Simulation summary

formula  space group  system  theory  energy relative to the unstrained structure [meV atom⁻¹]  average in-plane stress (tensile positive) [GPa]
ZnHgSeTe  P3m1  +1.5% biaxial strain in the (001) plane  PET-OMAD-S (machine-learned potential)  3.474  1.260